Calculations on pyrophanite (MnTiO3) [R-3] with SevenNet-0 (machine-learned potential) yield a C<sub>44</sub> of 39.14 GPa, a Voigt-Reuss-Hill Poisson ratio ν<sub>VRH</sub> of 0.350, an aggregate compressional wave velocity V<sub>P</sub> of 6.920 km s⁻¹, a transverse sound velocity v<sub>t</sub> of the polycrystalline aggregate of 3.325 km s⁻¹ and a Debye temperature from elastic constants of 496.7 K.